DFT results

r2SCAN meta-GGA gives Na2CdZnP2 [P-6m2] a volume per atom of 21.3 Å3/atom.